First-principles data

Compound	Case	Method	Remark	Segregation energy from a substitutional site in bulk Mo (negative if bound) [eV]
P at the Σ3 (110) twist grain boundary in bcc Mo	substituting on the most open Mo site, one solute atom per 0.84 nm²	r2SCAN	this method missed its lab check	-0.03